According to optB88-vdW on rev-vdW-DF2 geometries, an ordered monolayer of the carboxylic acid C5H10O2 (R-COOH → RCOO* + H*, R = butyl, H* on a surface anion) on bare m-HfO2(-111) surface (remark: this kind of calculation missed its lab check) has a more stable of the coverages 2.29 and 4.58 by energy per molecule of 2.29 molecules/nm².